Calculated properties

Si2N2O (Cmc21), B substituting for Si, 1 in 12 by MACE-MPA-0+D3(BJ) (machine-learned potential) -> substitution energy E_sub 1.6 eV
rock-salt zinc oxide, (001) surface, slab thickness = 10.7 Å by HSE06@PBE -> electron affinity χ 4.0 eV [experimental value: ZnO (P63mc): electron affinity 4.35 eV (approximate)]
Ga5InSe3Te2S, freestanding sheet by revPBE (remark: doubtful) -> electron affinity χ 3.6 eV
Sn2CSi (P-4m2) by LAK -> average DOS within approximately ±0.4 eV of the Fermi level 0.059 states/eV per atom
cadmium indium aluminum oxide CdInAlO4 (R3m), lead substituting for aluminum, substitution level 1/4 by DFT (PBE) (remark: doubtful) -> net spin magnetic moment per cell 0.119 μ_B, max. atomic spin moment ms 0.026 μ_B
L12 CuAu3, neutral copper vacancy, 32-atom simulation cell, Au-rich chemical potentials by MACE-MPA-0 (machine-learned potential) -> formation energy E_f 0.3 eV
H4MgZnO4 (C2/m) by PBE+D3(BJ) -> electron effective mass m* 0.38 mₑ
Si2CGe (P-4m2) by r2SCAN meta-GGA -> calculated VBM–CBM gap 0.0 eV
rubidium silver hafnium telluride RbAgHfTe3 (P21/m), (010) surface, slab thickness = 12.5 Å by HSE06 hybrid DFT -> IP 5.1 eV
ScBN2 (P3m1) by DFT (PBEsol) -> ω_max(Γ) of the simulation cell 1159 1/cm
ZrHf3CN3 (R3m), (11-20) surface, slab thickness = 4.9 Å by DFT (PBE) -> vacuum work function 3.5 eV
intermetallic NiCu2Al (P2/m), gold substituting for copper (next to 2 Al, 6 Cu and 4 Ni), (010) biaxial strain ε∥ = +3.6% (ordered-cell indexing), 12.5% Au by optB88-vdW -> average DOS within approximately ±0.4 eV of the Fermi level 0.444 states/eV per atom